Calculations on CaAg₂ZrF₈ (I4̄) with DFT-r2SCAN yield a number of electrons in occupied 4d states per Ag atom of 9.9, a normalized first moment of the occupied Ag 4d projected density of states about the VBM of -1.05 eV, a number of electrons in occupied 4d states per Zr atom of 1.4, a normalized first moment of the occupied Zr 4d projected density of states about the VBM of -5.59 eV, a number of electrons in occupied 2p states per F atom of 5.7 and a normalized first moment of the occupied F 2p projected density of states about the VBM of -4.36 eV.

With DFT-r2SCAN, we obtain for Ba₃AgTl₂ (Cmmm) a number of electrons in occupied 6p states per Tl atom of 2.6 and a band center ε_6p − E_F of occupied Tl states of -1.02 eV.